DFT results

Rb2Po3 (Cc) by PBEsol → calculated largest eigenvalue gap in the neighborhood of the Fermi level 0.242 eV, calculated gap between the highest occupied and lowest unoccupied levels 0.242 eV
trigonal Fe5Si (P-3m1, trigonal) by LDA → density of states within about 0.2 eV of the Fermi energy 0.866 states/eV per atom, spin polarization near the Fermi level -5.64 %, largest single-site spin moment (m_max) 2.285 μ_B
rhombohedral CsK2InCl6 (R3, rhombohedral), Sr incorporated on the K sublattice (site 2 of 2), 1 in 6 by DD-r²SCANH (remark: doubtful) → calculated largest eigenvalue gap in the neighborhood of the Fermi level 3.593 eV
(100)-oriented tetragonal CeCo2Ge2 surface (I4/mmm, tetragonal), 4.0 Å film by r2SCAN → electron affinity 4.06 eV